[r²SCAN] trigonal Pt3Si6Ti (space group P3m1, no. 156): lattice constant a = 3.819 Å, lattice constant c = 12.75 Å
[HSE] rhombohedral BiNaO6Zr2 (space group R3, no. 146), nitrogen incorporated on the oxygen sublattice (4-fold site), 1 in 18: lattice constant a = 5.744 Å, lattice constant c = 14.44 Å, mean distance from the doped site to its 4 nearest neighbours = 2.350 Å, change in volume per atom = 0.977 %
[r²SCAN] tetragonal SnVW (space group I4/mmm, no. 139): lattice constant a = 3.182 Å, lattice constant c = 21.25 Å
[r²SCAN] monoclinic CdGaInSe2Te2 (space group C2, no. 5), sulfur incorporated on the selenium sublattice, 1 in 10: lattice constant a = 8.555 Å, lattice constant b = 11.43 Å, lattice constant c = 6.147 Å, mean distance from the doped site to its 3 nearest neighbours = 2.468 Å, change in volume per atom = -0.573 %
[r²SCAN] cubic CuPtTaZn (space group F-43m, no. 216): lattice constant a = 6.166 Å
[r2SCAN+rVV10] trigonal As2Sn2Te5 (space group P-3m1, no. 164), phosphorus incorporated on the tellurium sublattice (next to 3 As and 3 Sn), 1 in 20: lattice constant a = 4.209 Å, lattice constant c = 16.96 Å, mean distance from the doped site to its 6 nearest neighbours = 2.882 Å, change in volume per atom = -2.223 %
[r²SCAN] monoclinic Ag2LaPd5 (space group C2/m, no. 12), gold incorporated on the palladium sublattice (next to 4 Ag, 2 La and 6 Pd), 1 in 20: lattice constant a = 5.963 Å, lattice constant b = 5.961 Å, lattice constant c = 8.382 Å, mean distance from the doped site to its 12 nearest neighbours = 2.932 Å, change in volume per atom = 0.518 %
[r²SCAN] cubic Pd7Ru (space group Fm-3m, no. 225): lattice constant a = 7.777 Å